Calculated properties

As measured, Na2ZrCl6 (P-3m1) has a formation enthalpy of -1835 kJ/mol (298 K). With r²SCAN+rVV10, we obtain for sodium zirconium chloride [R-3, #148] a formation enthalpy of -2.2 eV atom⁻¹.

Calculations on the protactinium monocarbide(0001) surface [P63/mmc, #194] with r²SCAN+rVV10 yield a WF of 2.5 eV.

With DD-r²SCANH, we obtain for MgAlBO4 [Pnma] a DD-r²SCANH direct–fundamental gap difference Eg,dir − Eg of 0.07 eV.

Calculations on N2 Na1 V1 [P41212, #92] with DFT (r2SCAN) yield a formation enthalpy of -0.9 eV atom⁻¹.

With hybrid DFT (HSE06), we obtain for Sc5Ga7O18 [P31m] a computed min. direct gap of 4.82 eV.

With DFT (PBE), we obtain for As1 La2 Te1 [P4/mmm, #123] a net spin moment of 0.0 μB per atom.

Calculations on Sn1 Th1 [Fm-3m, #225] with DFT (PBE) yield a crystallographic density Dx of 8.84 g/cc, an E_hull (compound itself excluded from the hull) of 84 meV/atom, an atomization energy per atom of 5.22 eV atom⁻¹ and a Fermi-level density of states of 0.37 per eV per atom.

With PBEsol, we obtain for Si: silicon with 1 As and 1 B added, and 3 Si removed, structure 8d7556 an energy relative to the initial configuration of -0.31 eV.

Calculations on Nd1 Ni2 Sr1 [R3m, #160] with DFT (r2SCAN) (remark: 4f moments left out; the magnetic order is undecided) yield a maximum magnetic moment on an individual atom of 0.38 μB, a saturation magnetic polarisation Js of 0.00 T, a spin polarization ratio at the Fermi energy (absolute value) of 15 % and a ferromagnetic stabilization energy relative to the lowest competing magnetic order of -1 meV per magnetic atom.

Calculations on the Ga4 Ir5 Sn1(001) surface [P4/mmm, #123] with DFT (r2SCAN) yield a surface energy σ of 0.4 J/m2.

With band alignment in G0W0 (on r²SCAN's bands), we obtain for the (101) surface of ScInSeBr2 [Pnma] a G0W0 ionization potential of 6.95 eV and a one-shot GW electron affinity at the most stable facet of 4.11 eV.

With DFT (r2SCAN), we obtain for Ac1 Ga1 Si1 [Cmcm, #63] a crystallographic density Dx of 7.34 g/cc, an E_hull (compound itself excluded from the hull) of 15 meV/atom, an atomization energy per atom of 4.38 eV atom⁻¹ and a Fermi-level density of states of 0.29 per eV per atom.

With PBE, we obtain for the Ni3Ag overlayer on the Ni(111) substrate at 0 °C an εd − EF of -1.45 eV, a min. ΔEex with the 2nd layer of 1.22 eV, an Ead of CO of -1.78 eV and a C–O stretching frequency of atop CO of 2003 cm^-1.

Calculations on Cl1 O4 Pa1 Sn2 [P4/mmm, #123] with hybrid DFT (HSE06) yield a computed energy band gap of 2.1 eV.

Calculations on As1 Ge1 Hf1 [P4/nmm, #129] with DFT (PBEsol) yield a formation enthalpy of -0.7 eV atom⁻¹.

Calculations on the (001) surface of CaPbHg3Cl12 [C2] with r²SCAN+rVV10 yield an E_vac − E_VBM (semilocal DFT) of 7.89 eV and a semi-local DFT electron affinity (EA) of 6.18 eV.

Calculations on Gd1 O6 Rh1 Sr3 [R-3c, #167] with DFT (r2SCAN) yield a crystallographic density Dx of 6.51 g/cc, an E_hull (compound itself excluded from the hull) of -50 meV/atom and an atomization energy per atom of 5.68 eV atom⁻¹.

With DFT (r2SCAN), we obtain for L10 PdCd a crystallographic density Dx of 10.75 g/cc, an E_hull (compound itself excluded from the hull) of -51 meV/atom, an atomization energy per atom of 3.05 eV atom⁻¹ and a Fermi-level density of states of 0.23 per eV per atom.

Calculations on Ba1 O8 Si2 U1 [Cmcm, #63] with DFT (r2SCAN) yield a formation enthalpy of -3.2 eV atom⁻¹.

Calculations on As6 Be4 Ca3 Zn2 [P-3m1, #164] with the study of doping limits (r²SCAN+rVV10, against HSE06's band edges) yield an E_pin(p-type) − E_VBM of -1.23 eV and an n-type dopability limit below the conduction-band minimum (CBM) of 0.14 eV.

Calculations on the Ge1 Pb2 Pd2(010) surface [Cmc21, #36] with r²SCAN+rVV10 yield a WF of 4.3 eV.

With DFT (r2SCAN), we obtain for tau-boride Ni21Sn2B6 a net spin moment of 0.1 μB per atom.

In the lab, HfSiO4 (amorphous) shows a band gap of 6.0 eV. Calculations on scheelite-type hafnium orthosilicate with hybrid DFT (HSE06) yield a computed energy band gap of 6.8 eV.

Calculations on Cu2 Mg1 S2 [P41212, #92] with DFT (r2SCAN) yield a crystallographic density Dx of 3.50 g/cc, an E_hull (compound itself excluded from the hull) of 80 meV/atom and an atomization energy per atom of 3.81 eV atom⁻¹.